DFT results

At the r²SCAN with semicore states level, an O atom (bonded to 3 In and 1 Zn at 2.09 to 2.39 Å) in a-In–Ga–Zn–O with cation ratio In:Ga:Zn = 3:2:1 (defect-free, quenched sample 6) (remark: such values missed their lab check; a learned potential made the glass; the sign means little, as η is near 1) shows a ¹⁷O C_Q of -2.51 MHz.
At the r2SCAN meta-GGA level, an O atom (bonded to 4 In; 2.53 Å from the defect) at an O vacancy with one H 3.9 Å away (charge -1; as H on metal; the missing O was bonded to 2 In and 1 Zn; the metals nearest to the vacant site are Ga at 1.1 Å, Zn at 1.8 Å, Zn at 2.0 Å, In at 3.3 Å and Zn at 3.4 Å) in amorphous In-Ga-Zn oxide (In:Ga:Zn = 3:1:1) (remark: not checked against measurements; a learned potential made the glass; it may ionize in a larger cell; metals trap two of the electrons, and in HSE06 such forms are almost never as stable as charge +1; without the cell's charged background, about 0.2 eV higher per unit of positive charge; with the core hole its sign may differ) shows an initial-state O 1s core-level binding energy shift relative to the O average in the defect-free film of -0.02 eV and an O 1s BE shift (initial state only, same atom, defective minus pristine) of -0.17 eV.
According to RPBE//r²SCAN+rVV10, the ligand transfer F* + SiCl3(CH3) → Cl* + SiFCl2(CH3), which hands Cl to a top Ga atom (originally bonded to 5 F) on GaF3(01-12) at its fivefold site (2.01 nm² cell) (remark: r2SCAN+rVV10 missed its lab check on barriers) has a reaction barrier with respect to the adsorbed reactant of 0.59 eV, a transition state energy with respect to the separated reactants of 0.89 eV and a backward barrier from the adsorbed product state of 0.65 eV.
At the r²SCAN on r²SCAN+rVV10 geometries level, a surface Zn atom (bonded to 3 S, and to N of the adsorbate; 2.0 Å below the adsorbate-free surface's top heavy atom) beside reacted aniline (bonded to the surface, from which H2S came loose) on zinc-blende ZnS(110) at 1 ML H₂S (one per top Zn), a third of it split into SH and H (coverage 0.82 per nm²) (remark: the surface is metastable, as it has a lower form; other products may be lower) shows a Bader charge on Zn in the ground state of 0.99 e and a final-state Bader charge of Zn, including the core-hole charge of 1.49 e.
At the LDA on r²SCAN+rVV10 geometries level, a polar o-phase (Pca21) Hf₀.₅Zr₀.₅O₂ (001) film with 6 layers of metal ions and vacuum on both sides (polar axis c, Hf and Zr in alternate planes, 1×2 cell, with 2 × (OH⁻ added on the positive face and H⁺ added on the negative face), doped with 2 Dy for Hf and 1 O vacancy per 53 Å² cell, dopants in the outermost cation layer at the polarization's negative face) (remark: the same calculation in r2SCAN+rVV10 missed its lab check; includes a lasting rearrangement of the host; includes the doped film's leaving its phase with the dopants in the middle; includes a move of the O vacancy to the surface with the dopants in the middle) shows a ΔE_seg(Dy) relative to the middle of the film, < 0 if favorable of -0.156 eV per Dy.
At the rev-vdW-DF2 with HSE06 band edges level, scandium-site lead (PbSc) in cubic scandium oxide (on the 8a site with 6 O neighbours at a mean 2.12 Å, with the pure elements as reservoirs) (remark: not checked against measurements) shows a defect formation energy E^f for a mid-gap Fermi level of 7.60 eV and a ground-state defect charge for EF − EV = Eg/2 of -1 e.
According to rev-vdW-DF2, the elementary step CNH₂* → NH₂* + C* on an Mo/Si-terminated tetragonal MoSi₂(110) slab has a transition-state C–N bond length for the bond being broken of 2.22 Å, a rigid-slab imaginary frequency at the first-order saddle point, given as a positive number of 361 1/cm, a net Bader charge on the adsorbate in the activated complex of -2.14 e and a ZPE difference between transition state and initial state of -0.12 eV.
At the PBE0-D3(BJ)/SMD//B3LYP-D4 level, the aqueous cleavage of the Si-Si bond of Si(OH)F-Si on an edge of a ten-atom silicon cage capped with H, as on a (100) face (a cluster model of silicon), by water (helped by H₃PO₄) (3 further explicit waters, etchant at 1 mol/L, associative path) (remark: this method missed its lab check) shows a ΔGRC relative to isolated reactants (T = 25 °C) of 2.3 kJ mol⁻¹, a Gibbs free energy of the first intermediate (adduct) relative to the separated reactants at 25 °C of 78.8 kJ mol⁻¹, a free energy of the second transition state (Si–Si bond breaking) with respect to the isolated reactants at 25 °C of 85.4 kJ mol⁻¹, a relative Gibbs energy ΔG of INT2 (bond cleaved, incoming group bound to the central atom, 25 °C, separated reactants as zero) of 62.4 kJ mol⁻¹, a G_rel of the 3rd TS (H transfer, T = 25 °C, zero at separated reactants) of 69.5 kJ mol⁻¹ and a Gibbs energy ΔG of the post-reactive complex relative to the reactants at infinite separation (25 °C) of -53.3 kJ mol⁻¹.